Calculated properties

* ordered Sn₀.₂₅Ge₀.₁₂₅Si₀.₆₂₅ in Pm, #6: DFT (LDA) Debye characteristic temperature from elastic data 368.2 K
* ZrSiN₂O in Cc, #9: DFT-PBEsol average electron effective mass 2.13 m0
* TiTaO₄ in P-42₁m, #113: DFT-r2SCAN highest spin magnetic moment among all atomic sites 0.795 Bohr magnetons
* ordered TiGe₀.₅Si₁.₅ in Amm2, #38: PW91 near-Fermi-level density of states (DOS, window half-width ≈ 0.2 eV) 0.822 states/eV per atom